Computed values

At the rev-vdW-DF2//r2SCAN+rVV10 level, the removal of one surface atom as SiF(g) on H-capped 4H-SiC(000-1) with 9.2 H per nm² swapped for F (one H on every top C before exchange) (periodic surface cell, 0.98 nm² in area) (remark: not checked against measurements; a rebuilt layer, which a real surface needn't reach; an upper bound; on the hexagonally stacked one of this polytype's two terraces; this coverage is unstable against its neighbours, or a lower structure was missed) shows a ΔE_removal at the most favorable site found, with any ligands drawn from the surface of 7.17 eV.

According to rev-vdW-DF2//r2SCAN+rVV10, the removal of one surface atom as SiBr2(g) on Si(111) slab with Br surface coverage of 7.8 atoms per square nanometre, built from the bare (2×2) surface with adatoms and rest atoms (periodic surface cell, 1.53 nm² in area) (remark: not checked against measurements; a rebuilt layer, which a real surface needn't reach; an upper bound) has a ΔE_removal at the most favorable site found, with any ligands drawn from the surface of 3.29 eV.